Computed values

With rVV10, we obtain for Co2Ni3Ag (P4/mmm) ((001)-plane biaxial strain: -1.5%) a net spin moment of 0.8 μB per atom.

With PBEsol, we obtain for AuMnS2 (R-3m) (constrained to the AuCoS2 lattice) a net spin moment of 0.5 μB per atom.

With LDA, we obtain for Cr2MoFe (R-3m) a net spin moment of 0.0 μB per atom.

Calculations on GdTeCl (P4/nmm) with PBEsol+SOC yield a net spin moment of 2.3 μB per atom.